Compound	Space group	System	Functional	Ce(III) 5d level depth below EC (est.) [eV]
Gd2SiO5	P2_1/c	-	r2SCAN+U, at the ground state's structure	0.59
Li3SrCaPN4	P2_1	site: Sr	r2SCAN+U, at the ground state's structure	0.65
gadolinium aluminum garnet (Gd3Al5O12)	-	-	PBEsol, at the ground state's structure	0.58
CaScAlSiO6	P21/c	-	r2SCAN+U, at the ground state's structure	0.96
BaLuGaO2Se2	Pnma	-	r2SCAN+U, at the ground state's structure	0.65
Ca3MgHfSi3O12	Ia-3	-	r2SCAN+U, at the ground state's structure	1.08
Sr3GeO5	P4/ncc	-	r2SCAN+U, at the ground state's structure	0.36
BaSrSF2	P3m1	-	r2SCAN+U, at the ground state's structure	0.77
LaLu(CN2)3	R3c	-	r2SCAN+U, at the ground state's structure	0.60
δ-Y2Si2O7	Pnma	-	r2SCAN+U, at the ground state's structure	0.94
BaSrOCl2	C2/m	-	r2SCAN+U, at the ground state's structure	0.87
Li2SrSiO4	P3_121	-	r2SCAN+U, at the ground state's structure	1.27
LaMg2PN4	I-42m	-	PBEsol, at the ground state's structure	0.39
SrCaBN2Cl	Pnma	-	r2SCAN+U, at the ground state's structure	0.79
Ca3Al2Si3O12	Ia-3d	-	PBEsol, at the ground state's structure	1.33
ordered LiSr0.75Ca0.25Ga0.75Al0.25N2	Pm	-	r2SCAN+U, at the ground state's structure	0.46
La2Si2O7	C2/m	-	r2SCAN+U, at the ground state's structure	0.46
SrLuMgGa2S6F	P312	-	r2SCAN+U, at the ground state's structure	0.36
Cs2KLuH6	Fm-3m	-	PBEsol, at the ground state's structure	1.05
RbYSiS4	P2_1	-	PBEsol, at the ground state's structure	0.63
mu-YBO3	C2/c	-	PBEsol, at the ground state's structure	0.74
CaLa5Si12ON21	Cm	-	r2SCAN+U, at the ground state's structure	0.58
SrBON	P2_1/c	-	r2SCAN+U, at the ground state's structure	0.84
Li8Sr3Ca3CuP3N12	P21	-	r2SCAN+U, at the ground state's structure	0.73